r2SCAN run on Y6In3O2 (I4/mmm) finished: Tc (μ* = 0.10) = 0.00 K, Tc (μ* = 0.16) = 0.00 K
r2SCAN run on AuCu3-type LaSn3 finished: Tc (μ* = 0.10) = 7.5 K, Tc (μ* = 0.16) = 5.4 K
r2SCAN run on GeTi (Pnma, #62) finished: Tc (μ* = 0.10) = 0.00 K, Tc (μ* = 0.16) = 0.00 K
r2SCAN run on MoRu3 (P-6m2, #187) finished: Tc (μ* = 0.10) = 11 K, Tc (μ* = 0.16) = 6.6 K
r2SCAN run on AgCa (Cmcm, #63) finished: Tc (μ* = 0.10) = 0.00 K, Tc (μ* = 0.16) = 0.00 K
r2SCAN run on GeIrLa (I4_1md, #109) finished: Tc (μ* = 0.10) = 0.23 K, Tc (μ* = 0.16) = 0.00 K
r2SCAN run on Pd3S2Tl2 (R-3m, #166) finished: Tc (μ* = 0.10) = 0.55 K, Tc (μ* = 0.16) = 0.12 K
r2SCAN run on Hf2Se (P63/mmc) finished: Tc (μ* = 0.10) = 0.00 K, Tc (μ* = 0.16) = 0.00 K
r2SCAN run on AgLi2Sn (F-43m, #216) finished: Tc (μ* = 0.10) = 0.26 K, Tc (μ* = 0.16) = 0.00 K
r2SCAN run on LaP2Ru2 (I4/mmm, #139) finished: Tc (μ* = 0.10) = 4.5 K, Tc (μ* = 0.16) = 2.2 K
r2SCAN run on CLa6Mg23 (Fm-3m, #225) finished: Tc (μ* = 0.10) = 2.5 K, Tc (μ* = 0.16) = 0.94 K
PBEsol + SOC run on Hf6RhSb2 (P-62m) finished: Tc (μ* = 0.10) = 0.30 K, Tc (μ* = 0.16) = 0.00 K
PBEsol + SOC run on CSb3Zr5 (P6_3/mcm, #193) finished: Tc (μ* = 0.10) = 4.6 K, Tc (μ* = 0.16) = 2.0 K
r2SCAN run on TaW3 (P4/mmm, #123) finished: Tc (μ* = 0.10) = 0.00 K, Tc (μ* = 0.16) = 0.00 K
r2SCAN run on Al5BaPt2 (Immm, #71) finished: Tc (μ* = 0.10) = 2.9 K, Tc (μ* = 0.16) = 1.3 K
PBEsol + SOC run on BaLa2Te3 (P-3m1) finished: Tc (μ* = 0.10) = 0.00 K, Tc (μ* = 0.16) = 0.00 K